First-principles data

At the r²SCAN+rVV10 level, Cs$_{2}$PuI$_{4}$Br$_{2}$ in C2/m, #12 shows a separation of the two highest valence bands in the VBM spin channel of 0.01 eV.
At the r²SCAN+U level, ZnNi$_{3}$B$_{4}$O$_{10}$ in P1, #1 shows a separation of the two highest valence bands in the VBM spin channel of 0.02 eV.
At the r²SCAN+U level, Ra$_{2}$YCu$_{2}$CoO$_{7}$ in Pmmm, #47 shows a separation of the two highest valence bands in the VBM spin channel of 0.00 eV.
According to r²SCAN+U, MnSnO$_{3}$ in R$\bar{3}$c, #167 has a separation of the two highest valence bands in the VBM spin channel of 0.00 eV.
According to DFT (r2SCAN), GdTa3O9 in C2/m has a separation of the two highest valence bands in the VBM spin channel of 0.22 eV.
According to r²SCAN+U, Li$_{4}$FeSbTe$_{2}$O$_{12}$ in P1, #1 has a separation of the two highest valence bands in the VBM spin channel of 0.09 eV.
At the DFT (r2SCAN) level, Cm(CN2)F in Cmcm shows a separation of the two highest valence bands in the VBM spin channel of 0.30 eV.
At the r²SCAN+rVV10 level, SbP2O6F2 in P-3 shows a separation of the two highest valence bands in the VBM spin channel of 2.81 eV.
At the r²SCAN+U+rVV10 level, C$_{3}$H$_{8}$CoN$_{2}$O$_{6}$ in P2$_{1}$2$_{1}$2$_{1}$, #19 shows a separation of the two highest valence bands in the VBM spin channel of 0.00 eV.
According to DFT (r2SCAN), LaAlNpO$_{6}$ in P$\bar{3}$1c, #163 has a separation of the two highest valence bands in the VBM spin channel of 0.00 eV and an energy separation between the spin-up and spin-down valence-band maxima of 0.51 eV.
At the r²SCAN+U level, ZnFeO(AsO$_{4}$) in P2$_{1}$2$_{1}$2$_{1}$, #19 shows a separation of the two highest valence bands in the VBM spin channel of 0.00 eV.
At the r²SCAN+U level, SrMnIrO6 in P312 shows a separation of the two highest valence bands in the VBM spin channel of 0.30 eV.